Computed values

Q: What does DFT-r2SCAN give for Mg<sub>3</sub>LuCaLiN<sub>4</sub> [P1, triclinic]?
A: The ΔH<sub>f</sub> is -1.08 eV per atom.

Task: estimate the DFT-r2SCAN result for RhSrAsF [P4/nmm, tetragonal].
Answer: ΔH<sub>f</sub> -2.18 eV per atom

Task: estimate the DFT-r2SCAN result for Os<sub>5</sub>Hf<sub>4</sub>Si [P4/mmm, tetragonal].
Answer: ΔH<sub>f</sub> -0.64 eV per atom

Q: What does r2SCAN+U+rVV10 give for CuGeO<sub>3</sub> [P2/m, monoclinic]?
A: The ΔH<sub>f</sub> is -1.41 eV per atom.

Q: What does DFT-r2SCAN give for In<sub>2</sub>CdN<sub>2</sub> [P6<sub>3</sub>/mmc, hexagonal]?
A: The ΔH<sub>f</sub> is 0.14 eV per atom.

Q: What does optB88-vdW give for CuMg<sub>2</sub>Si [P6<sub>3</sub>/mmc, hexagonal]?
A: The ΔH<sub>f</sub> is -0.03 eV per atom.

Task: estimate the DFT-r2SCAN result for CsGaS2-mC64 [C2/c].
Answer: ΔH<sub>f</sub> -1.26 eV per atom

Task: estimate the DFT-r2SCAN result for Sn<sub>5</sub>Ag<sub>3</sub>P<sub>6</sub> [I-43m, cubic].
Answer: ΔH<sub>f</sub> -0.04 eV per atom

Task: estimate the r2SCAN+rVV10 result for Mg<sub>4</sub>Te<sub>3</sub>Se [I-42m, tetragonal].
Answer: ΔH<sub>f</sub> -1.12 eV per atom

Q: What does DFT-r2SCAN give for PtCa<sub>16</sub>S<sub>15</sub> [Im-3m, cubic]?
A: The ΔH<sub>f</sub> is -2.35 eV per atom.

Q: What does r2SCAN+rVV10 give for ZnRbHTe [P2<sub>1</sub>/m, monoclinic]?
A: The ΔH<sub>f</sub> is -0.60 eV per atom.

Task: estimate the DFT-HSE06 result for Hf<sub>3</sub>La<sub>4</sub>O<sub>12</sub> [P-1, triclinic].
Answer: ΔH<sub>f</sub> -3.61 eV per atom

Task: estimate the DFT-r2SCAN result for BiSeCl [Pnma, orthorhombic].
Answer: ΔH<sub>f</sub> -0.78 eV per atom

Task: estimate the DFT-r2SCAN result for ZrHf<sub>2</sub>Pb<sub>2</sub>N<sub>3</sub> [I4/mmm, tetragonal].
Answer: ΔH<sub>f</sub> -1.21 eV per atom

Task: estimate the DFT-r2SCAN result for GaIn<sub>2</sub>ScN<sub>4</sub> [Pmn2<sub>1</sub>, orthorhombic].
Answer: ΔH<sub>f</sub> -0.66 eV per atom

Q: What does r2SCAN+rVV10 give for ZnMgAs<sub>2</sub> [C2/m, monoclinic]?
A: The ΔH<sub>f</sub> is -0.33 eV per atom.

Q: What does DFT-r2SCAN give for SnGe<sub>9</sub> [I-4, tetragonal]?
A: The ΔH<sub>f</sub> is 0.01 eV per atom.

Q: What does DFT-r2SCAN give for TiBeSr<sub>2</sub>O<sub>5</sub> [Imma, orthorhombic]?
A: The ΔH<sub>f</sub> is -3.21 eV per atom.

Q: What does DFT-r2SCAN give for ZnCo<sub>4</sub>Fe<sub>3</sub> [Im-3m, cubic]?
A: The ΔH<sub>f</sub> is -0.12 eV per atom.

Q: What does r2SCAN+rVV10 give for SnPbGa<sub>15</sub>Sb<sub>15</sub> [R3m, rhombohedral]?
A: The ΔH<sub>f</sub> is -0.17 eV per atom.

Task: estimate the DFT-r2SCAN result for NbScN<sub>2</sub> [P6<sub>3</sub>/mmc, hexagonal].
Answer: ΔH<sub>f</sub> -1.87 eV per atom

Q: What does DFT-r2SCAN give for HgCuTeBr [Pmma, orthorhombic]?
A: The ΔH<sub>f</sub> is -0.29 eV per atom.

Q: What does DFT-r2SCAN give for GaSe<sub>2</sub>H [Cc, monoclinic]?
A: The ΔH<sub>f</sub> is -0.43 eV per atom.

Task: estimate the DFT-r2SCAN result for RbUN2F [P4/mmm].
Answer: ΔH<sub>f</sub> -1.83 eV per atom

Q: What does DFT-r2SCAN give for coesite (SiO<sub>2</sub>)?
A: The ΔH<sub>f</sub> is -3.01 eV per atom.
As measured, it has a formation enthalpy of -905 kJ/mol (coesite, 298 K).

Task: estimate the DFT-r2SCAN result for Ba2V2Te2O11 [P21/m].
Answer: ΔH<sub>f</sub> -2.34 eV per atom

Task: estimate the r2SCAN+rVV10 result for BiCa<sub>4</sub>O<sub>6</sub> [R3, rhombohedral].
Answer: ΔH<sub>f</sub> -2.56 eV per atom

Q: What does r2SCAN+rVV10 give for La<sub>3</sub>AsTe<sub>3</sub> [P2<sub>1</sub>3, cubic]?
A: The ΔH<sub>f</sub> is -1.85 eV per atom.

Task: estimate the r2SCAN+rVV10 result for AsP [Pnnm, orthorhombic].
Answer: ΔH<sub>f</sub> 0.05 eV per atom

Q: What does DFT-HSE06 give for Mg<sub>2</sub>Cu<sub>6</sub>Li<sub>4</sub>As<sub>4</sub>S<sub>13</sub> [I-42m, tetragonal]?
A: The ΔH<sub>f</sub> is -0.71 eV per atom.

Q: What does DFT-r2SCAN give for HfNi4As2 [P42/mnm]?
A: The ΔH<sub>f</sub> is -0.51 eV per atom.

Q: What does DFT-r2SCAN give for Sn<sub>2</sub>RuSc<sub>3</sub>La<sub>2</sub> [P4/mmm, tetragonal]?
A: The ΔH<sub>f</sub> is -0.77 eV per atom.